Calculated properties

transition state of the gas-phase reaction Hf(MeCp)2(CH3)2 + HOSiH2OSiH2OH → Hf(OSiH2OSiH2OH)(MeCp)(CH3)2 + MeCpH, singlet path; second reactant: a molecular model of a pair of neighbouring silanols; surface modeled: silica; MeCpH: 1-methylcyclopentadiene; ωB97X-D3(BJ) (remark: another of the model's groups binds in the highest saddle, which may lie too low); bond-forming H···C distance 1.49 Å; Mayer bond order of the forming H-C bond 0.46
single O adatom on a freestanding 1T-ZrS2 monolayer; r2SCAN+rVV10 (remark: the same atoms are lower as another defect; an unsure charge correction; such values missed their lab check); charge-state transition level (+/2+) referenced to the VBM -0.42 eV; charge-state transition level (+/2+) under the CBM 1.95 eV; position of the +2/+1 defect transition level relative to E_vac -7.22 eV
a-SiO2 (4.1 OH/nm²), reaction O-H* + MoO2Cl2 → O-MoO2Cl* + HCl at a full inhibitor layer of butanoic acid (bound by nPrCOOH + OH* → C4H7O2* + H2O; 3.4 per nm²), less one molecule per cell,, 1.45 nm² cell, gas at 10 Pa; transition-state theory on r2SCAN+rVV10 (remark: not checked against measurements; one patch of a glass that a learned potential made; the slab has a lower form; with estimated vibrations); common logarithm of the net per-site reaction rate in s⁻¹ at 250 °C, competition from other reactions ignored 2.8; common logarithm of the net per-site reaction rate in s⁻¹ at 400 °C, competition from other reactions ignored 2.0; common logarithm of the net per-site reaction rate in s⁻¹ at 550 °C, competition from other reactions ignored 1.5
Langmuir–Hinshelwood step TiHBr3* + H* → TiBr3* + H2* on the Al-terminated (110) face of γ-TiAl; harmonic transition-state theory on rev-vdW-DF2 (remark: this method missed its lab check on barriers; the saddle is only one stage's, and another may be higher; a lower path, on which other bonds change too, may exist; DFT didn't follow the whole path); log10 of the forward rate coefficient in s⁻¹ per surface site at 200 °C, for unit coverages of the reactants -1.9; log10 of the forward rate coefficient in s⁻¹ per surface site at 300 °C, for unit coverages of the reactants 0.8; log10 of the forward rate coefficient in s⁻¹ per surface site at 400 °C, for unit coverages of the reactants 2.7; log10 kb (s⁻¹ per site, unit coverages) at 300 °C 6.0
gaseous Zr(O)H2⁻, doublet, anion of: dihydridooxozirconium; ωB97X-D3(BJ); distance between Zr and O 1.762 Å; Zr–H distance (center to ligand) 1.965 Å; ∠H–Zr–H 116 deg; angle H-Zr-O 110 deg
the gas-phase dissociative electron attachment e⁻ + SiEt(OMe) → Si(OMe) + C2H5⁻; PBE0-D3(BJ)//ωB97X-D3(BJ) (remark: not checked against measurements); thermodynamic energy threshold E_thr at 0 K 3.22 eV
polar orthorhombic (Pca21) ZrO2 with Ta on 6.25% of the cation sites and N on 3.12% of the anion sites, stress-free, one quasi-random Zr30Ta2O62N2 cell; r2SCAN+rVV10; CN_eff(Ta) 6.4; average bond length of Ta 2.057 Å; CN_eff(Zr) 6.7; average bond length of Zr 2.147 Å; CN_eff(O) 3.4; average bond length of O 2.140 Å
diamond (C), Cl_C defect, in its lowest form at each charge; DD-r2SCAN (remark: the spin is unsure); lowest of the three principal elastic dipole components, charge +1, Fermi level pinned to the VBM (positive = lattice dilation) 22.5 eV; middle of the three eigenvalues of the elastic dipole P, charge state q = +1, Fermi level pinned at the VBM, P > 0 for expansion 37.8 eV; elastic dipole tensor, max. principal value (q = +1, EF at VBM, > 0 for expansion) 38.5 eV
diamond cubic Si (space group Fd-3m, No. 227), Y_i defect, charge 0, spin 3/2, about Td symmetry, nucleus: Si with 4 Si at 2.35 to 2.36 Å, 8.07 Å from the atom with the most spin, mean of 24 alike; DD-PBE0 on HSE06 geometries (remark: the ground state is unsure; probably depends on the cell's size; rough, as it's sensitive to the k-mesh; the isotropic part lacks core polarization); Fermi-contact hyperfine coupling a for silicon-29 -4.67 MHz; anisotropic part b of the silicon-29 hyperfine interaction (where A∥ = a + 2b) -0.07 MHz
β-Ga2O3 (space group C2/m), Cr on Ga's site, charge 0, spin 3/2, on the Ga site with 6 O at a mean 2.00 Å, about Cs symmetry, nucleus: Ga with 4 O at 1.83 to 1.87 Å, 3.35 Å from the atom with the most spin, mean of 2 alike; DD-PBE0 on HSE06 geometries; CQ(⁶⁹Ga) 15.2 MHz; Voronoi spin population of the atom 0.003 electrons
gaseous MoCl(PMe3)2, name: chlorobis(trimethylphosphine)molybdenum; binary-encounter-Bethe (BEB) theory on Hartree-Fock orbitals with an ωB97M-V threshold (remark: not checked against measurements; Hartree-Fock's electronic state may differ from DFT's); σ_max (total electron-impact ionization) 33.8 Å²; electron impact energy at maximum σ_ion 69 eV
second intermediate in the aqueous cleavage of the Si-Ge bond of Si(GeH3)(OH)2-GeH3 (a cluster model of SiGe) by water, 3 further explicit waters, in pure water, associative path; at this point: with the bond broken and a new group on the center; ωB97M-V/SMD//B3LYP-D4; IAO atomic charge at the Si centre 1.55 e; partial charge on the leaving germanium from intrinsic atomic orbital analysis -0.32 e